Calculated properties

C<sub>10</sub>H<sub>12</sub>N<sub>2</sub>O<sub>11</sub>S<sub>2</sub>U (P-1) by r2SCAN+rVV10 shifted to the HSE06 gap => refractive index at long wavelengths 1.71, electronic permittivity 2.94, refractive index at 589 nm 1.75, birefringence at long wavelengths 0.190, birefringence at 589 nm 0.218, Abbe number 30
C10H10Cl6CoN2 (P-1) by r2SCAN+rVV10 => formation energy -0.28 eV per atom
Mg<sub>6</sub>AgSn<sub>5</sub> (Cmmm) by r2SCAN => states at the Fermi level per eV per atom of its element (Ag 4d) 0.039, states at the Fermi level per eV per atom of its element (Sn 5s) 0.051, states at the Fermi level per eV per atom of its element (Sn 5p) 0.41
Zn<sub>4</sub>O<sub>3</sub>S (I-42m) by r2SCAN => electron mass (in the ab plane) 0.20 m_e, electron mass (along c) 0.18 m_e
BaMgAlSi2 (I-4m2) by r2SCAN => mean Bader charge (Ba) 1.16 e, mean Bader charge (Mg) 1.55 e, mean Bader charge (Al) 1.16 e, mean Bader charge (Si) -1.93 e
Ca<sub>2</sub>Rh<sub>2</sub>Al<sub>3</sub> (C2/m) by r2SCAN => width of hyperbolic range 0.00 eV, mean interband ε2 from 800 to 2500 nm 33
Fe<sub>3</sub>Pt<sub>7</sub> (C2/m) by r2SCAN => nearest neighbours (Fe–Pt) 2.59 Å
Nd<sub>3</sub>InS<sub>6</sub> (Pnnm) by r2SCAN => distance to the next valence band 0.00 eV